Calculated properties

1. bare W(110), reaction [C4H7O]* + Mo(CO)6 → [C4H7O]Mo(CO)5* + CO at a full inhibitor layer of butanal (bound by butanal → C4H7O* + ½ H2; 4.0 per nm²), 1.48 nm² cell: r2SCAN+rVV10 (remark: not checked against measurements; from a constrained structure, not a true saddle) transition-state energy (relative to the separated reactants) 1.47 eV, activation barrier (from the adsorbed state) 1.87 eV
2. clean (0001) surface of ruthenium, surface Ru atom (bonded to 9 Ru, and to Br of the adsorbate; level with the adsorbate-free surface's top heavy atom; one of 6 alike) beside reacted Br2 (split into 2 × Br (on Ru)), surface coverage 0.99 nm⁻²: r2SCAN+rVV10 (remark: other products may be lower) shortest bond length Ru-Ru 2.58 Å, longest bond length Ru-Ru 2.73 Å, bond length Ru-Br (to the adsorbate) 2.60 Å
3. the reaction 2/3 AlH3(N(CH3)3)(g) + 1/2 [NiCl2]2(g) → Ni(s) + 2/3 AlCl3(g) + 2/3 N(CH3)3(g) + H2(g): r2SCAN+rVV10//rev-vdW-DF2 (remark: this method missed its lab check, putting depositions too far uphill) electronic reaction energy -2.58 eV, reaction free energy with each gas at 1 bar (200 °C) -3.14 eV, reaction free energy with each gas at 1 bar (300 °C) -3.25 eV, reaction free energy with each gas at 1 bar (400 °C) -3.35 eV
4. hydroxylated low-cristobalite SiO2(101) with 4.9 non-geminal silanols per nm², etch step (*O)SiF3 + HF(g) → *OH + SiF4(g) (HF breaking the last Si-O back bond, with a neighbouring group of the surface as the proton's relay; once the site has reacted with 2 HF), 1.63 nm² slab cell: transition-state theory on HSE06-D3(BJ)//r2SCAN+rVV10 (remark: r2SCAN+rVV10 missed its lab check on barriers) log10 of the rate of crossing the barrier in s⁻¹ (from the gas at 1 Torr, per free site, 250 °C) -10.8, log10 of the rate of crossing the barrier in s⁻¹ (from the gas at 1 Torr, per free site, 600 °C) -6.3, log10 of the rate constant of crossing the barrier in s⁻¹ (from the adsorbed state, 25 °C) -19.7, log10 of the rate constant of crossing the barrier in s⁻¹ (from the adsorbed state, 250 °C) -6.9, log10 of the rate constant of crossing the barrier in s⁻¹ (from the adsorbed state, 600 °C) -0.1
5. a free-standing (010) film of 6 cation layers cut from polar orthorhombic (Pca21) ZrO2, polar axis c, with 1 H2O taken up on each face per 27 Å² cell: r2SCAN+rVV10 (remark: not checked against measurements) surface stress along the cell's 5.08 Å edge (positive if tensile) -2.59 N/m, surface stress perpendicular to the cell's 5.08 Å edge (positive if tensile) 0.90 N/m, magnitude of the shear surface stress along the cell's 5.08 Å edge 0.00 N/m
6. Ge–O bond-breaking reaction in aqueous HF2⁻ etching of SiGe oxide, modeled by the GeF3-OSiH3 cluster, 3 additional explicit H₂O, etchant at 1 mol L⁻¹, associative reaction path: ωB97M-V/SMD//B3LYP-D4 (remark: this method missed its lab check) gas-phase electronic part of the Gibbs energy barrier at 25 °C -28.5 kJ/mol, continuum solvation part of the Gibbs energy barrier at 25 °C 77.8 kJ/mol, zero-point part of the Gibbs energy barrier at 25 °C 0.2 kJ/mol, thermal enthalpy part of the Gibbs energy barrier at 25 °C 0.7 kJ/mol, entropic (-TΔS) part of the Gibbs energy barrier at 25 °C -3.5 kJ/mol
7. intermediate complex in the ligand exchange RhF6 + Al(CH3)3 → Rh(CH3)F5 + Al(CH3)2F in the gas phase, quartet, whose only reacting bonds are the old Rh-F and the new Al-F: ωB97X-D3(BJ) Al-F distance (bond that the reaction forms) 1.88 Å, Al-F Mayer bond order (bond that the reaction forms) 0.48
8. Cu in place of Si at the MoSi2(110) (tetragonal) / TiN(111) (Ti-terminated) coincidence interface, one solute atom per 0.71 nm², with TiN strained 0.9% and 0.6% to fit a 4:9 surface-cell match at 0.1° rotation: r2SCAN (remark: not checked against measurements; an idealized interface, with no sites tried inside the TiN) segregation energy from a substitutional site in bulk MoSi2 (negative if bound) (most stable site) -0.69 eV
9. heavily doped InGaZnO4 (R3m) in which 3.1×10²¹ hydrogen atoms per cm³ replace 6.25% of the oxygen atoms, crystal with Ga and Zn in separate layers, periodic array of neutral dopants, site beside 1 Ga and 3 Zn, at the undoped r2SCAN lattice, no spin-orbit coupling: TASK on r2SCAN geometries (remark: the same calculation in HSE06 missed its lab check) calculated change in the band gap (undoped host with as many electrons in jellium) -0.074 eV, rise of the absorption edge (undoped host with as many electrons in jellium) 1.866 eV, optical effective mass (undoped host with as many electrons in jellium) 0.649 m_e, unscreened plasma energy (undoped host with as many electrons in jellium) 2.55 eV
10. CCCHCHCHO adsorbed on the Cu(111) surface: rev-vdW-DF2 (remark: this method missed its lab check) formation energy (against CH4(g), H2O(g) and H2(g)) 7.98 eV
11. amorphous In-Ga-Zn oxide (In:Ga:Zn = 3:2:1), O atom (bonded to 2 In and 1 Ga at 1.81 to 2.15 Å), defect-free, quenched sample 2: LAK on r2SCAN geometries (remark: such values missed their lab check; a learned potential made the glass) quadrupole coupling C_Q of ¹⁷O 3.82 MHz
12. gas-phase reaction Si(CH3)3(OCH(CH2N(CH3)2)(CH3)) → CH3CHCHN(CH3)CH3 + Si(CH3)3(OH): optB88-vdW//PBE0-D3(BJ) (remark: the same calculation in ωB97M-V missed its lab check on main-group barriers) activation enthalpy at 298 K (one step) 224.0 kJ/mol